HSE06 predicts that ZrTi2C [P63/mmc] has a density of states N(E) averaged over approximately EF ± 0.2 eV of 0.431 states/eV per atom, a GH of 71.57 GPa, a Hill Young's modulus EH of 182.5 GPa, an elastic stiffness constant C11 of 282.6 GPa, an elastic stiffness constant C12 of 101.8 GPa and an elastic stiffness constant C13 of 59.98 GPa. optB88-vdW predicts that Ge3Sn [P-4m2] has a density of states N(E) averaged over approximately EF ± 0.2 eV of 0.084 states/eV per atom. HSE06 predicts that CdY4La [P4/mmm] has a density of states N(E) averaged over approximately EF ± 0.2 eV of 1.146 states/eV per atom, a GH of 24.38 GPa, a Hill Young's modulus EH of 60.55 GPa, an elastic stiffness constant C11 of 73.98 GPa, an elastic stiffness constant C12 of 15.21 GPa and an elastic stiffness constant C13 of 30.79 GPa. r2SCAN+D3(BJ) predicts that Zr2N [P-31m] has a density of states N(E) averaged over approximately EF ± 0.2 eV of 0.796 states/eV per atom. HSE06 predicts that BiPdCe [P63/mmc] has a density of states N(E) averaged over approximately EF ± 0.2 eV of 0.134 states/eV per atom, a spin polarization near the Fermi level of 71.04 % and a maximum spin magnetic moment on a single atom of 1.018 μB. PBEsol gives Ta5Sc [P-62m] a density of states N(E) averaged over approximately EF ± 0.2 eV of 1.266 states/eV per atom. HSEsol gives Pd2ZrP2 [P-3m1] a density of states N(E) averaged over approximately EF ± 0.2 eV of 0.508 states/eV per atom. PBEsol predicts that NbCo2Cu [P4/mmm] (on the lattice of NbRh2Cu) has a density of states N(E) averaged over approximately EF ± 0.2 eV of 0.276 states/eV per atom, an average electron speed at the Fermi level of 3.347 10⁵ m/s and a maximum spin magnetic moment on a single atom of 0.000 μB. r²SCAN gives ZrAsP [P4/nmm] a density of states N(E) averaged over approximately EF ± 0.2 eV of 0.343 states/eV per atom, a direction-averaged Drude plasma frequency of 4.993 eV, an unscreened plasma energy in the basal plane of 5.941 eV, an unscreened plasma frequency along c of 2.048 eV, an orientation-averaged ρλ product of 14.78 10⁻¹⁶ Ω m² and an in-plane ρ0 × λ (⊥ c) of 10.54 10⁻¹⁶ Ω m². PBEsol gives Co3Fe [R-3m] a density of states N(E) averaged over approximately EF ± 0.2 eV of 1.122 states/eV per atom, an average electron speed at the Fermi level of 2.914 10⁵ m/s, a spin polarization near the Fermi level of -47.03 % and a maximum spin magnetic moment on a single atom of 2.211 μB. r²SCAN gives PbMnAg2Te4 [I-42m] a density of states N(E) averaged over approximately EF ± 0.2 eV of 0.411 states/eV per atom, a spin polarization near the Fermi level of 17.75 % and a maximum spin magnetic moment on a single atom of 4.317 μB. PBEsol gives NiZnRuTa [Pmmm] a density of states N(E) averaged over approximately EF ± 0.2 eV of 0.636 states/eV per atom, an average electron speed at the Fermi level of 3.188 10⁵ m/s, a GH of 75.82 GPa, a Hill Young's modulus EH of 204.5 GPa, a direction-averaged Drude plasma frequency of 3.960 eV and an orientation-averaged ρλ product of 12.66 10⁻¹⁶ Ω m². optB88-vdW predicts that InZrHf [P4/nmm] has a density of states N(E) averaged over approximately EF ± 0.2 eV of 0.908 states/eV per atom. LDA predicts that Ti6BSi2 [P-62m] has a density of states N(E) averaged over approximately EF ± 0.2 eV of 0.764 states/eV per atom. PBEsol+SOC predicts that Cd2SrO3 [Cmmm] (lattice fixed to that of SrCu2O3) has a density of states N(E) averaged over approximately EF ± 0.2 eV of 0.264 states/eV per atom. TPSS predicts that RhGeO4 [Cmmm] has a density of states N(E) averaged over approximately EF ± 0.2 eV of 0.478 states/eV per atom. LDA (VWN) predicts that NiPtCo2 [I4/mmm] (-1% equibiaxial strain in (100)) has a density of states N(E) averaged over approximately EF ± 0.2 eV of 1.183 states/eV per atom, an average electron speed at the Fermi level of 2.903 10⁵ m/s, a spin polarization near the Fermi level of -68.05 % and a maximum spin magnetic moment on a single atom of 1.748 μB. r²SCAN predicts that TiAl2 [Cmmm] (-1% biaxial strain in the (100) plane) has a density of states N(E) averaged over approximately EF ± 0.2 eV of 0.408 states/eV per atom, an E_strain of 2.388 meV/atom and a mean biaxial stress (tension positive) of -2.505 GPa. PBEsol predicts that Mo2Nb3 [I4/mmm] has a density of states N(E) averaged over approximately EF ± 0.2 eV of 0.738 states/eV per atom, a GH of 76.59 GPa, a Hill Young's modulus EH of 206.0 GPa, an elastic stiffness constant C11 of 391.3 GPa, an elastic stiffness constant C12 of 135.4 GPa and an elastic stiffness constant C13 of 140.4 GPa. r²SCAN predicts that HfB [Pnma] (lattice fixed to that of TiB) has a density of states N(E) averaged over approximately EF ± 0.2 eV of 0.455 states/eV per atom. LDA predicts that LiCa2SrBa [P4/mmm] has a density of states N(E) averaged over approximately EF ± 0.2 eV of 1.489 states/eV per atom. vdW-DF-cx gives Sn2Pb3Si3 [Cmm2] (+1% biaxial strain in the (001) plane) a density of states N(E) averaged over approximately EF ± 0.2 eV of 0.165 states/eV per atom, an E_strain of 1.024 meV/atom and a mean biaxial stress (tension positive) of 0.553 GPa. HISS predicts that TaHf [Fd-3m] has a density of states N(E) averaged over approximately EF ± 0.2 eV of 1.246 states/eV per atom and an average electron speed at the Fermi level of 3.488 10⁵ m/s. r²SCAN predicts that ZnNiRhSc [F-43m] (remark: doubtful: the average over energy may be far from the value at the Fermi level itself, and can even change the other way) has a density of states N(E) averaged over approximately EF ± 0.2 eV of 0.515 states/eV per atom. SOGGA predicts that Al6AuBa [P4/mmm] has a density of states N(E) averaged over approximately EF ± 0.2 eV of 0.257 states/eV per atom. vdW-DF3-opt1 predicts that GaZn2AuSr [I4mm] has a density of states N(E) averaged over approximately EF ± 0.2 eV of 0.496 states/eV per atom. r2SCAN-L predicts that Ti2WMoC4 [P2/m] has a density of states N(E) averaged over approximately EF ± 0.2 eV of 0.319 states/eV per atom. PBEsol+SOC predicts that Ga3Ni2Co [P4/mmm] has a density of states N(E) averaged over approximately EF ± 0.2 eV of 0.551 states/eV per atom. HSE06 predicts that ordered SnSSe0.5Te0.5 [P3m1] has a density of states N(E) averaged over approximately EF ± 0.2 eV of 0.154 states/eV per atom. revTPSS gives AlTiC2 [P4/mmm] (lattice fixed to that of HfAlC2) a density of states N(E) averaged over approximately EF ± 0.2 eV of 0.556 states/eV per atom and an average electron speed at the Fermi level of 4.239 10⁵ m/s. r2SCAN-L predicts that Bi2ZrCa [R-3m] (-2.4% strain applied along the [1-100] axis) has a density of states N(E) averaged over approximately EF ± 0.2 eV of 0.249 states/eV per atom and an average electron speed at the Fermi level of 5.276 10⁵ m/s. PBEsol gives Co2NiGe2 [R3m] (at 8 GPa) a density of states N(E) averaged over approximately EF ± 0.2 eV of 0.482 states/eV per atom.